{"compound": "Li4BeO3", "space_group": "P-1", "method": "r2SCAN meta-GGA", "total magnetic moment per atom [μ_B/atom]": 0.00}
{"compound": "Sc8B8N3Cl", "space_group": "P3m1", "method": "r2SCAN meta-GGA", "remark": "the magnetic order is undecided", "total magnetic moment per atom [μ_B/atom]": 0.02}
{"compound": "RbK4Ba3Bi4Hf4O24", "space_group": "P-43m", "method": "r2SCAN meta-GGA", "total magnetic moment per atom [μ_B/atom]": 0.00}
{"compound": "KBa2HfTaO7", "space_group": "P4/nmm", "method": "r2SCAN meta-GGA", "total magnetic moment per atom [μ_B/atom]": 0.00}
{"compound": "Mg4MnTaN6", "space_group": "Fdd2", "method": "r2SCAN meta-GGA", "total magnetic moment per atom [μ_B/atom]": 0.18}
{"compound": "Sc4Si2N", "space_group": "Pbam", "method": "GGA-PBEsol", "total magnetic moment per atom [μ_B/atom]": 0.00}
{"compound": "disilver telluride", "space_group": "I4132", "method": "r2SCAN+rVV10", "total magnetic moment per atom [μ_B/atom]": 0.00}
{"compound": "Co20B7", "space_group": "I4", "method": "r2SCAN meta-GGA", "total magnetic moment per atom [μ_B/atom]": 1.11}
{"compound": "LiRa2BiSe", "space_group": "P63/mmc", "method": "r2SCAN+rVV10", "total magnetic moment per atom [μ_B/atom]": 0.00}
{"compound": "V2W2O11", "space_group": "Pnma", "method": "r2SCAN meta-GGA", "total magnetic moment per atom [μ_B/atom]": 0.00}
{"compound": "Bi4Si3S12", "space_group": "I-43d", "method": "r2SCAN+rVV10", "total magnetic moment per atom [μ_B/atom]": 0.00}
{"compound": "Ca7Re8O32", "space_group": "P-4", "method": "r2SCAN meta-GGA", "total magnetic moment per atom [μ_B/atom]": 0.00}